Calculated properties

Calculations on Mg<sub>3</sub>Be<sub>3</sub>Zn<sub>2</sub>S<sub>8</sub> (#12) (P = 2 GPa) with GGA-PBE yield a d<sub>max</sub> from Mg to its first coordination shell of 2.928 Å and a ΔV/V of -4.406 %. With GGA-PBEsol, we obtain for inverse spinel magnesium gallium oxide (#74) (+2.25% axial strain in the [001] direction) a d<sub>max</sub> from Mg to its first coordination shell of 2.092 Å and a mean ε<sub>trans</sub> of -0.752 %. With r²SCAN, we obtain for ordered Mg<sub>0.5</sub>Zn<sub>0.5</sub>O (#8) (P = 2 GPa) a d<sub>max</sub> from Mg to its first coordination shell of 1.962 Å and a ΔV/V of -1.392 %. Calculations on Mg<sub>2</sub>CdZnO<sub>4</sub> (#12) (ε<sub>biax</sub> = -1% in the (100) plane) with GGA-PBEsol yield a d<sub>max</sub> from Mg to its first coordination shell of 2.207 Å and a strain perpendicular to the (100) plane of 0.796 %.